Calculated properties

Crystal & Space group & System & Functional & Remark & Result \\
\hline
reaction HfH(cyclo[CCHCHCHCH])Cl* → HfH(cyclo[CCHCHCHCH])* + Cl* on Hf/N-terminated HfN(100) & - & - & harmonic transition-state theory on RPBE//rev-vdW-DF2 & - & log10 k_fwd (s⁻¹) at 200 °C 1.8; log10 k_fwd (s⁻¹) at 300 °C 3.7; log10 k_fwd (s⁻¹) at 400 °C 5.1; log10 of the reverse rate constant in s⁻¹ at 300 °C, per site at unit coverages 7.1 \\
4-atom magnesium cluster on oxygen-covered Ru(0001) (1/4 monolayer, hcp hollows, 2×2) & - & energetically best mounded or standing shape & r2SCAN+rVV10 & the slab's magnetism may be an artefact & closest Mg···Mg contact within the cluster 2.98 Å; shortest bond length to surface O 1.96 Å; qB(cluster) 3.26 e; net Hirshfeld spin moment of the cluster 1.3 Bohr magnetons; cluster/support interaction energy with the isolated cluster kept at its adsorbed geometry (positive for attraction) 6.39 eV \\
amorphous In-Ga-O with In:Ga = 1:1 & - & Ga atom (with a share of the trapped electrons; neighbours O at 1.85 and 1.88 Å; H at 1.60 Å; nearest metal In at 2.57 Å; 1.27 Å from the defect) at an O vacancy with one H 2.4 Å away (charge -1; as H on metal; the missing O was bonded to 1 In and 2 Ga; the metals nearest to the vacant site are Ga at 1.3 Å, In at 1.9 Å, Ga at 2.2 Å, Ga at 3.6 Å and In at 3.6 Å) & r²SCAN & such values missed their lab check; a learned potential made the glass; metals trap two of the electrons, and in HSE06 such forms are almost never as stable as charge +1; the sign means little, as η is near 1 & ⁷¹Ga quadrupolar coupling constant C_Q -15.0 MHz; EFG tensor asymmetry 0.96 \\
gas-phase dissociative electron attachment e⁻ + SbCl2(NEt2) → SbCl(NEt2)⁻ + Cl & - & - & CCSD(T)//ωB97X-D3(BJ) & not checked against measurements & thermodynamic threshold (T = 0 K) 1.91 eV \\
N$_{2}$H$_{4}$* decomposition to 2 NH$_{2}$* on the (321) surface of molybdenum already carrying 2.4 cyclopentadienyl (Cp) groups per square nanometer & - & slab area 1.67 × 10⁻¹⁴ cm² per cell & rev-vdW-DF2 & this method missed its lab check on clean surfaces' barriers; the layer has a lower arrangement that the search missed; any barrier to entering the layer is left out & saddle-point energy with respect to the gaseous reactant -1.12 eV \\
CH4 on alpha-Al2O3(1-102) bearing 4.1 singly coordinated OH and 4.1 bridging OH per nm² & - & adsorbed without dissociation, 0.82/nm² & r2SCAN+rVV10 & not checked against measurements & adsorption energy E_ads (negative = exothermic) -0.22 eV \\
magnesium monoxide (MgO) & #225 & Na_Mg, overall spin moment 1 μB when the defect charge is 0, 0 μB when it is -1 & DD-r2SCAN + one-dimensional multiphonon theory with HSE06 coupling & from an extrapolated curve; near or past the s-wave limit, so it only shows fast capture; such values missed their lab check badly, and real capture can be far faster & direct MPE hole capture cross section at 300 K (initial charge -1) 1.6e-12 cm² \\
wurtzite gallium mononitride & #186 & nearest-neighbor Mn_Ga–Be_i pair, charge +1, Cs symmetry, local vibrational mode: the 5th highest of 7, in a phonon gap & r²SCAN & its lab check passed, but had no case like this & harmonic wavenumber 477 cm-1; harmonic frequency ω with nitrogen-15 substituted for one nitrogen-14 atom at a distance of 1.73 Å from the defect's beryllium 474 cm-1 \\
the aqueous cleavage of the Ti-O bond of Ti(OH)3-OTi(OH)3 (a cluster model of TiO2) by HCl & - & 3 further explicit waters, etchant at 1 mol/L, its parts already together, a path on which the metal first binds the new group & LC-ωPBE-D3(BJ)/SMD//B3LYP-D4 & this method missed its lab check; includes the metal's uptake of water; the metal may hold too few waters; forms with a further bridge, which can be much lower, were left out & Gibbs energy change ΔG for forming the prereaction complex from the separated reactants at 25 °C -31.7 kJ mol⁻¹; first transition-state free energy referenced to the reactants at infinite separation (titanium–chlorine bond formation, 25 °C) -14.6 kJ mol⁻¹; G(intermediate) − G(separated reactants) at 25 °C (bond intact, new non-aqua ligand on the metal) -22.3 kJ mol⁻¹; free energy of the second transition state (Ti–O bond breaking) relative to the isolated reactants at 25 °C 7.5 kJ mol⁻¹; product-complex free energy at 25 °C, referenced to the free reactants -0.8 kJ mol⁻¹ \\
gaseous CoH(CO)4 & - & name: tetracarbonylhydridocobalt & binary-encounter-Bethe (BEB) theory on G0W0 levels//ωB97X-D3(BJ) & not checked against measurements & total electron-impact ionization cross section at the peak 15.8 Å²; electron energy E_max at peak ionization cross section 101 eV \\
Pca21 Hf0.5Zr0.5O2 with S replacing 1.56% of the anions & - & stress-free, one Hf16Zr16O63S SQS, monodomain, 1 = long axis, 3 = polarization direction with fluorite as the nonpolar reference & HSE & not checked against measurements & elastic constant C11 360 GPa; elastic constant C22 397 GPa; elastic constant C33 385 GPa; elastic constant C23 128 GPa; elastic constant C13 99 GPa; elastic constant C12 140 GPa \\
amorphous In-Zn-O with In:Zn = 1:2 & - & Zn atom (with a share of the trapped electrons; neighbours O at 1.98, 2.01 and 2.04 Å; nearest metal In at 2.56 Å; 1.89 Å from the defect) at an O vacancy holding one H (charge -1; as H on metal; the missing O was bonded to 2 In and 2 Zn; nearest metals Zn at 1.9 Å, In at 1.9 Å, Zn at 2.4 Å, In at 2.6 Å and Zn at 3.0 Å) & r²SCAN & a learned potential made the glass; it may ionize in a larger cell; metals trap two of the electrons, and in HSE06 such forms are almost never as stable as charge +1 & change in s-orbital occupation in the atomic sphere relative to the same atom in the defect-free structure 0.05 \\
amorphous Ga-Zn-O with Ga:Zn = 5:1 & - & O atom (bonded to 3 Ga; 3.92 Å from the defect) at an O vacancy (charge +2; the missing O was bonded to 4 Ga; nearest metals Ga at 2.0 Å, Ga at 2.1 Å, Ga at 2.3 Å, Ga at 2.4 Å and Ga at 3.6 Å) & LAK on r2SCAN geometries & such values missed their lab check; a learned potential made the glass & oxygen-17 quadrupolar coupling C_Q 5.08 MHz \\
Pt at the Σ11 (113)[1-10] symmetric tilt grain boundary in fcc Ir & - & one solute atom per 0.86 nm² & GGA-PBEsol & only its sign in r2SCAN was checked against measurements & Rice-Wang change in cleavage work per impurity atom (negative when embrittling), impurity at its minimum-energy site on either cleaved surface -0.61 eV \\
adsorbed SiCl on CoSi(100) (mixed Co/Si termination, O precoverage 10.2 nm⁻²) & - & slab area 1.17 × 10⁻¹⁴ cm² per cell & rev-vdW-DF2 & the surface itself rearranges; the layer rearranges into a lower form than its reference; an adsorbed state may be short-lived; may include a further rebuilding of the surface & q_Bader(ads) 0.44 e \\
bare In0.5Ga0.5As(110) & - & N atom (bonded to 2 C, and to Ga of the surface) of intact adsorbed pyridine, coverage 0.69 per nm² & r2SCAN ΔSCF on r2SCAN+rVV10 geometries & not checked against measurements; the alloy is an ordered stand-in; less sure, as electrons probably drifted into a level that the hole pulls down & N 1s XPS binding-energy shift relative to N bonded to 2 C in gas-phase py 0.16 eV; final-state (screening) part of the N 1s shift (relative to N bonded to 2 C in gaseous pyridine) -2.43 eV \\
NO coadsorbed with acac on Rh(111) (acac preadsorbed at 1.9 nm⁻²) & - & 1.57 nm² cell, acac: acetylacetonate & rev-vdW-DF2 & this method missed its lab check on clean surfaces; the clean surface's cell may differ in width & shift in adsorption energy vs. the clean surface (positive if weaker) -0.07 eV \\
surface step dmap* + HCOOH* → Hdmap* + HCOO* over the (111) facet of Ni & - & Hdmap: 1-dimethylamino-2-propanol, dmap: 1-dimethylamino-2-propoxide & RPBE//rev-vdW-DF2 & not checked against measurements & ΔE_rxn (species adsorbed separately) -0.08 eV \\
IrAl & Pm-3m & Ar trapped at a vacancy of Al & r²SCAN & not checked against measurements; the real crystal is probably full of vacancies, unlike this ideal one; the small cell strains the interstitial, raising its energy & log10 of the vacancy concentration per host atom required to trap 50% of the Ar at 100 °C -101.0; log10 of the vacancy concentration per host atom required to trap 50% of the Ar at 400 °C -55.7; log10 of the vacancy concentration per host atom required to trap 50% of the Ar at 800 °C -34.8 \\
Ti(cyclo[CCHCHCHCH])(N(CH3)2)3 adsorbed on Si/Ti-terminated C54-TiSi2(131) (axes a < b < c) & - & - & rev-vdW-DF2 & an adsorbate's ring lies on the surface, and has nearly left its metal; some starts fell apart, so it may be short-lived & q_Bader(ads) -0.77 e; ΔΦ upon adsorption (1 adsorbate per 1.84 nm²) -0.67 eV; top harmonic vibrational frequency of the adsorbed species 3142 cm-1 \\
monoclinic hafnium dioxide & - & nearest-neighbor Sr_Hf–W_Hf pair, charge -1, spin 1/2, about C1 symmetry, nucleus: Hf with 7 O at 2.03 to 2.24 Å, 3.55 Å from the atom with the most spin & r2SCAN on HSE06 geometries & - & ∫(ρ↑ − ρ↓) dV over the atom's Voronoi cell 0.001 electrons \\
4H polytype of SiC (P6₃mc) with lead substituted for 6.25% of its silicon atoms (3.0×10²¹ dopants per cm³) & - & neutral impurity under periodic boundary conditions, hexagonal-layer site surrounded by 4 C, site-symmetry group 3m, cell held at the undoped r2SCAN lattice, without spin-orbit coupling & LAK on r2SCAN geometries & not checked against measurements; another form is close in energy, and other methods may prefer it & ΔE_CBM (doped minus undoped, host cores aligned) 0.164 eV; Bloch spectral weight of the CB edge 92 %; lead character of the conduction band edge 4.6 % \\
niobium cluster (n = 3) on a bare RuO2(110) substrate & - & lowest-energy isomer located, incl. any surface reaction & r2SCAN+rVV10 & this method missed its lab check; it reacts with the surface, and a lower structure may well be missing; the slab's magnetism may be an artefact & cluster binding energy per atom vs. separated adatoms on the surface (positive = bound) -0.69 eV; E_form per atom (vs. bulk metal) -2.63 eV; Eb/n relative to isolated gas-phase atoms (positive = bound) 9.39 eV \\
adsorbed SiHI2 on the Si-terminated (10-12) surface of NbSi2 at a preadsorbed Si coverage of 13.7 atoms nm⁻² & - & slab area 1.53 × 10⁻¹⁴ cm² per cell & r2SCAN+rVV10//rev-vdW-DF2 & the same calculation in rev-vdW-DF2 missed its lab check on clean surfaces; the layer has a lower arrangement that the search missed & formation energy relative to HI(g), SiH4(g) and H2(g) -2.58 eV \\